Computed values

r²SCAN+U predicts that Cr2Si2O7 (P-31m) has a density of 3.44 g/cm³ and an energy above competing phases of 33 meV/atom. r²SCAN+U+rVV10 predicts that Rb2MnAuF8 (No. 12) has an energy of formation of -2.4 eV/atom. r²SCAN+D4 gives (CH5N)(C2N2S4) (No. 1) a net moment of 0.0 μB/atom. r²SCAN+U predicts that FeTiRuO6 (No. 4) has a net moment of 0.0 μB/atom. r²SCAN+U predicts that Li4CoF7 (No. 216) has a net moment of 0.0 μB/atom. r²SCAN+rVV10 predicts that RbNi3O6 (No. 193) has a largest atomic moment of 0.78 μB and a magnetisation of 0.00 T. hybrid DFT (HSE06) gives RbNaCu2O4 (No. 65) a theoretical least direct gap of 3.11 eV. an independent-particle absorption spectrum (r²SCAN, shifted to HSE06's gap) predicts that LuYTaVO8 (I-4) (gap: HSE06, wavelength: 589, thickness: 500) has a theoretical height of the onset of absorption above the band gap of 0.03 eV, a spread of the onset of absorption between polarisations of 0.12 eV, an absorption coefficient at 589 nm of 0.00 per μm, a limiting solar efficiency of a film 500 nm thick of 0.0 %, a refractive index at 589 nm of 2.16 and a birefringence at 589 nm of 0.093. DFT-PBE predicts that TiFeCo2Al2 (No. 156) has an energy of formation of -0.6 eV/atom. DFT-PBE predicts that LiFePd2 (No. 225) has a density of 8.32 g/cm³, an energy above competing phases of 20 meV/atom, a cohesive energy of 3.72 eV/atom and a states at Fermi level of 0.78 per eV per atom. DFT-PBE predicts that TaBe3 (No. 166) has a volume of 10 Å³/atom. DFT (r2SCAN) gives Sr2CuO2F2 (No. 139) a net moment of 0.0 μB/atom.